First-principles data

Formula  Space group  Method  Result
Zn2Mg2Sc3  No. 12  r2SCAN meta-GGA  mean Bader charge on scandium atoms 1.10 e; mean Bader charge on magnesium atoms 0.62 e; mean Bader charge on zinc atoms -2.27 e
Au5Ca12N2  No. 12  r2SCAN meta-GGA  average QTAIM atomic volume of Ca 17.1 Å³; average QTAIM atomic volume of Au 55.5 Å³; average QTAIM atomic volume of N 23.5 Å³
Cu3La7  No. 186  r2SCAN meta-GGA  volume dependence of the magnetic moment, ∂ln m/∂ln V 1.12; bulk modulus 35.4 GPa
Cu2BaF6  No. 12  r²SCAN+U  E_hull 38 meV atom⁻¹; density 4.48 g cm⁻³
InRb3Br6  No. 14  r²SCAN+rVV10  electric field gradient Vzz at In 1.75 ×10²¹ V/m²; indium electric field gradient (EFG) asymmetry parameter 0.35; magnitude of CQ(In) 32.7 MHz; highest In NQR frequency 5.40 MHz
Al4Ir5Fe  No. 123  r2SCAN meta-GGA  maximum ρλ over the transport axes 55.2 ×10⁻¹⁶ Ω m²; spin polarization P of the electric current 20 %
As2O3  No. 4  r²SCAN with spin–orbit coupling  spin-splitting energy ΔE (VB) 0.00 meV; conduction-band spin splitting Δc 43 meV
MgMn2P2O8F2  No. 2  r²SCAN+U  electron DOS effective mass 9.9 m0; conduction band effective density of states Nc at 300 K 7.8e+20 per cm³; energy separation to the next conduction band of the same spin 0.15 eV; effective mass of holes 8.9 m0; hole density-of-states effective mass 10 m0; hole effective density of states (Nv) at 300 K 8.1e+20 per cm³
PdCu2Au2Zn2  C2/m  r2SCAN meta-GGA  elastic modulus c11 197 GPa; elastic modulus c12 143 GPa; elastic modulus c13 131 GPa; elastic modulus c22 157 GPa; elastic modulus c23 133 GPa; elastic modulus c33 169 GPa
RhPdMnS4  No. 74  r2SCAN meta-GGA  elastic modulus c44 26.5 GPa; elastic modulus c55 24.8 GPa; elastic modulus c66 24.6 GPa
ordered Sr0.25Ca0.75Ag2  No. 160  r2SCAN meta-GGA  Ag 4d PDOS per atom integrated over occupied states 9.9; centroid of the occupied Ag 4d PDOS (EF = 0) -4.93 eV
Zn2Rh2Mo  No. 65  r2SCAN meta-GGA  mean Bader charge on molybdenum atoms 0.78 e; mean Bader charge on rhodium atoms -0.61 e; mean Bader charge on zinc atoms 0.22 e